Calculated properties

ordered Hf0.5Ti0.5O2 (#59) (P = 2 GPa) was studied in DFT (PBEsol), where its volume equals 10.1 Å³ per atom.
Within DFT (PBEsol), the V-Mn-Zn compound VMnZn6 (#123) (ε_biax = -1.6% in the (001) plane) (remark: doubtful) is found to have a volume of 12.9 Å³ per atom.
Within DFT (PBEsol), HgSiO3 (C2/m) is found to have a volume of 11.7 Å³ per atom.
Ti2CN (Cmmm) was studied in r2SCAN meta-GGA, where its volume equals 9.8 Å³ per atom.